Simulation summary

| formula | symmetry | case | method | remark | result |
|---|---|---|---|---|---|
| molybdenum interstitial in hydrogenated SiCN glass, 21 at.% hydrogen | - | total cell charge +4, mean over cells of the lowest-energy site | r²SCAN | this method missed its lab check; the glass is a bond-switching model; the guest binds to a flaw of the glass in some cells | shortest interatomic distance from Mo 1.82 Å |
| single Mo impurity atom in amorphous BN with sp² bonding | - | total cell charge +3, mean over cells of the lowest-energy site | r²SCAN | this method missed its lab check; the glass is a bond-switching model; the guest binds to a flaw of the glass in some cells | shortest interatomic distance from Mo 2.01 Å |
| Si | Fd-3m, cubic | undissociated screw dislocation with interstitial Mo at its core,, Burgers vector 1/2⟨110⟩, line along ⟨110⟩, core structure: glide set, reconstructed with a double period, one defect per 15.4 Å of line | r²SCAN | - | dNN(Mo) at the dislocation core, q = 0 2.39 Å; Löwdin atomic charge of Mo at the dislocation core (defect charge state 0) 0.24 e; distance of the lowest-energy site from the dislocation core centre, charge state 0 1.9 Å; ΔV/V (Voronoi) of its most favorable site in the clean core (q = 0) 1.9 % |